First-principles data

r2SCAN+U+rVV10 predicts that MoO5P (P4/n, tetragonal) has a modulus of elasticity in shear of 55.5 GPa, an elastic modulus of 131 GPa, a Poisson's ratio σ of 0.18, a mass per unit volume of 4.32 g/cm^3, an inverse volume compressibility of 59.0 GPa and a universal elastic anisotropy index of 1.5. Experiment gives it a density of 4.06 g/cm³ (single crystal, directly measured density).
r2SCAN gives Y2RuIn (P4/mmm) a modulus of elasticity in shear of 38.5 GPa, an elastic modulus of 99.8 GPa, a Poisson's ratio σ of 0.30, a mass per unit volume of 7.05 g/cm^3, an inverse volume compressibility of 79.5 GPa and a universal elastic anisotropy index of 0.98.
r2SCAN gives Al2GaZnSc4 (R-3m, rhombohedral) a modulus of elasticity in shear of 45.8 GPa, an elastic modulus of 116 GPa, a Poisson's ratio σ of 0.26, a mass per unit volume of 4.05 g/cm^3, an inverse volume compressibility of 81.8 GPa and a universal elastic anisotropy index of 4.8.
r2SCAN predicts that BaMnGe2S6 (C2/c) has a modulus of elasticity in shear of 24.2 GPa, an elastic modulus of 61.8 GPa, a Poisson's ratio σ of 0.28, a mass per unit volume of 3.72 g/cm^3, an inverse volume compressibility of 46.4 GPa and a universal elastic anisotropy index of 0.06.
r2SCAN+rVV10 predicts that MgCd2Te3 (Cc) has a modulus of elasticity in shear of 13.3 GPa, an elastic modulus of 36.1 GPa, a Poisson's ratio σ of 0.35, a mass per unit volume of 5.12 g/cm^3, an inverse volume compressibility of 41.1 GPa and a universal elastic anisotropy index of 1.0.
r2SCAN gives TaMoIrPt (Pmmm) a modulus of elasticity in shear of 164 GPa, an elastic modulus of 416 GPa, a Poisson's ratio σ of 0.27, a mass per unit volume of 17.9 g/cm^3, an inverse volume compressibility of 300 GPa and a universal elastic anisotropy index of 0.83.
r2SCAN predicts that Sr2Pd3CuGa4 (P-4m2) has a modulus of elasticity in shear of 19.4 GPa, an elastic modulus of 53.9 GPa, a Poisson's ratio σ of 0.39, a mass per unit volume of 7.04 g/cm^3, an inverse volume compressibility of 83.4 GPa and a universal elastic anisotropy index of 1.1.
r2SCAN predicts that AlHfSc2 (P4/mmm, tetragonal) has a modulus of elasticity in shear of 50.2 GPa, an elastic modulus of 125 GPa, a Poisson's ratio σ of 0.25, a mass per unit volume of 5.74 g/cm^3, an inverse volume compressibility of 82.2 GPa and a universal elastic anisotropy index of 3.2.
r2SCAN gives Ir2NdB2 (Fddd, orthorhombic) a modulus of elasticity in shear of 56.9 GPa, an elastic modulus of 156 GPa, a Poisson's ratio σ of 0.37, a mass per unit volume of 12.2 g/cm^3, an inverse volume compressibility of 204 GPa and a universal elastic anisotropy index of 1.9.
r2SCAN predicts that Zn4Au2Sr3 (C2/m, monoclinic) has a modulus of elasticity in shear of 15.5 GPa, an elastic modulus of 41.7 GPa, a Poisson's ratio σ of 0.35, a mass per unit volume of 6.77 g/cm^3, an inverse volume compressibility of 42.4 GPa and a universal elastic anisotropy index of 0.37.
r2SCAN gives Ca3GaAs3 (Pnma) a modulus of elasticity in shear of 32.5 GPa, an elastic modulus of 80.0 GPa, a Poisson's ratio σ of 0.23, a mass per unit volume of 4.01 g/cm^3, an inverse volume compressibility of 49.2 GPa and a universal elastic anisotropy index of 0.11. Experiment gives it a density of 4.02 g/cm³ (orthorhombic, calculated from X-ray cell).
r2SCAN predicts that AuAg2MgBa (Imm2, orthorhombic) has a modulus of elasticity in shear of 14.6 GPa, an elastic modulus of 40.0 GPa, a Poisson's ratio σ of 0.37, a mass per unit volume of 7.66 g/cm^3, an inverse volume compressibility of 50.0 GPa and a universal elastic anisotropy index of 0.35.